Simulation summary

Crystal	Symmetry	Case	Method	Result
monoclinic MoTa$_2$O$_6$	C2/m	-	r2SCAN+D3(BJ)-ATM	DOS within ~0.4 eV of E$_F$ 0.404 states/eV per atom; spin polarisation of the electronic states near the Fermi level 5.04 %; largest single-site spin moment (m$_{max}$) 2.033 Bohr magnetons
cubic Ti$_3$TaC$_4$	Pm$\bar{3}$m	$\mathrm{Ge_{C}}$ (next to 2 Ta and 4 Ti), 1 in every 16 substituted	HSE06	DOS within ~0.4 eV of E$_F$ 0.206 states/eV per atom
Ti4AgC3	P63/mmc	-	OFR2	DOS within ~0.4 eV of E$_F$ 0.453 states/eV per atom
tetragonal Ir$_2$LaB$_2$N	I4/mmm	-	BEEF-vdW	DOS within ~0.4 eV of E$_F$ 0.193 states/eV per atom